Calculated properties

compound & system & theory & remark & Arrhenius activation energy of the reaction from the adsorbed state at 400 °C [eV] & base-10 logarithm of the unimolecular rate constant from the adsorbed state in s⁻¹ at 400 °C & common logarithm of the rate coefficient for the reverse process (per second) at 400 °C & log10 of the reaction probability per surface collision at 400 °C \\
\hline
a-SiO2 with a surface OH coverage of 4.1 per nm² & reaction [CH3O3S]* + MoO2Cl2 → Cl* + [CH3O3S]MoO2Cl at a full inhibitor layer of methanesulfonic acid (bound by MeSO3H + OH* → CH3SO3* + H2O; 3.4 per nm²), surface cell area 1.45 nm², p = 10 Pa & transition-state theory on HSE06-D3(BJ)//r2SCAN+rVV10 & not checked against measurements; an unconfirmed saddle; one patch of a glass that a learned potential made; the slab has a lower form; with estimated vibrations & 1.68 & -0.2 & 5.2 & -12.4 \\